First-principles data

InGaZnO4 (amorphous, quench rate = 270 K/ps), O atom (bonded to 2 Ga and 1 Zn; 2.90 Å from the defect) at an O vacancy (charge 0; the missing O was bonded to 2 In and 1 Ga; nearest metals In at 1.0 Å, In at 2.2 Å, Ga at 2.9 Å, Ga at 3.4 Å and Zn at 3.7 Å) / LAK on r2SCAN geometries (remark: such values missed their lab check; a learned potential made the glass; the structure isn't a minimum in HSE06) / ¹⁷O quadrupolar coupling constant C_Q: 3.64 MHz